{"compound": "Ga₄AlP₄Sb", "space_group": "Cm", "method": "DFT (r2SCAN)", "lattice parameter a [Å]": 6.836, "b-axis lattice constant [Å]": 3.959, "c-axis length [Å]": 16.31, "density [g/cm3]": 4.190, "average distance from each atom to its closest neighbor [Å]": 2.381, "mean separation ⟨d⟩ between gallium and its 4 closest neighbors [Å]": 2.432}
{"compound": "V₂CdBr₆", "space_group": "C2/m", "method": "r²SCAN+D3(BJ)", "lattice parameter a [Å]": 14.12, "b-axis lattice constant [Å]": 3.857, "c-axis length [Å]": 9.139, "density [g/cm3]": 4.777, "average distance from each atom to its closest neighbor [Å]": 2.656, "conventional-cell β [deg]": 104.3}